Computed values

zinc-blende GaAs [F-43m], As on Ga's site next to Ga on As's site, charge -1, spin 1/2, about C3v symmetry, nucleus: As with 3 Ga at 2.46 Å and 1 As at 2.52 Å, with the most spin, mean of 3 alike | PBEsol on HSE06 geometries (remark: this charge is never the stable one; the isotropic part lacks core polarization; in a test radical the isotropic part was over 25% off the all-electron value) | ⁷⁵As isotropic hfcc: 212 MHz | b(⁷⁵As) (anisotropic hf term, A∥ = a + 2b): 34.6 MHz